{"formula": "Mg30NiFeO32", "sg": "P4/mmm", "case": "at 300 K", "xc": "r2SCAN+U", "lattice thermal conductivity along the a axis within a single 100 nm grain [W/(m K)]": 13, "lattice thermal conductivity along the b axis within a single 100 nm grain [W/(m K)]": 13, "single-grain lattice thermal conductivity κl (c axis, 100 nm grain) [W/(m K)]": 14}
{"formula": "Rb₂P₂S₆", "sg": "Immm", "case": "temp. 300 K", "xc": "r2SCAN+rVV10", "phonon frequency below which 50% of the heat is carried for a grain size of 100 nm [1/cm]": 42, "phonon frequency below which 90% of the heat is carried for a grain size of 100 nm [1/cm]": 305}
{"formula": "L12 Ru₃Nb", "sg": "Pm3̄m", "case": "temp. 300 K", "xc": "r2SCAN meta-GGA", "size of cubic forces relative to harmonic forces in per cent for classical thermal motion": 16, "percentage contribution of four-phonon processes to the scattering of heat-carrying phonons": 19, "off-diagonal contribution to lattice thermal conductivity in percent": 1}
{"formula": "InMg₂AgS₄", "sg": "Cm", "xc": "r2SCAN meta-GGA", "NN Mg–S separation [angstrom]": 2.41, "NN In–S separation [angstrom]": 2.42, "NN Ag–S separation [angstrom]": 2.50}
{"formula": "AlPd₂", "sg": "Pnma", "case": "temp. 300 K", "xc": "r2SCAN meta-GGA", "upper cut-off frequency enclosing 50% of the integrated spectral thermal conductivity κ(ω) [1/cm]": 60, "upper cut-off frequency enclosing 90% of the integrated spectral thermal conductivity κ(ω) [1/cm]": 139}
{"formula": "LiBaBS3", "sg": "P21/c", "case": "electrons", "xc": "r2SCAN + spin-orbit coupling", "Seebeck coefficient α for a doping density of 1e+18/cm³ at room temperature [μV K⁻¹]": -465, "Seebeck coefficient α for a doping density of 1e+19/cm³ at room temperature [μV K⁻¹]": -271, "Seebeck coefficient α for a doping density of 1e+20/cm³ at room temperature [μV K⁻¹]": -104, "Seebeck coefficient α for a doping density of 1e+21/cm³ at room temperature [μV K⁻¹]": -31}
{"formula": "AuLa₄LiO₈", "sg": "Cmmm", "xc": "r2SCAN meta-GGA", "percent expansion of the a axis for 1% volume expansion": 0.29, "percentage b-axis strain at 1% volumetric strain": 0.41, "percent c-axis strain at 1% volumetric strain": 0.29}
{"formula": "Ga₂InLa₃", "sg": "P4/mmm", "xc": "r2SCAN meta-GGA", "resistivity temperature coefficient α at room temperature [% per K]": 0.34, "resistivity ρ at T = 77 K [micro-ohm cm]": 11, "8 nm wire resistivity at room temperature along the best of three axes [micro-ohm cm]": 75, "current-weighted average electron MFP ⟨ℓ⟩ at room temperature [nm]": 8.6, "Drude relaxation time at room temperature [fs]": 9.6, "Wiedemann–Franz electronic thermal conductivity at room temperature [W/(m K)]": 15}